Compound & Symmetry & Case & Method & Work function Φ [eV] \\
\hline
iron & - & (001)-oriented film, with a thickness of about 10 Å & DFT (PBE) & 3.88 \\
(0 1 0) Al5Cu4Ag surface & Cm, #8 & 6.1 Å thick film & PBEsol+D3(BJ) & 4.66 \\
(1 0 0) ordered PdGe0.5Si0.5 surface & Pmn21, #31 & 3.5 Å thick film & DFT (PBE) & 4.72 \\
SrPd2As2 & I4/mmm & (100) surface, 6.7 Å film & PBE+rVV10L & 3.97 \\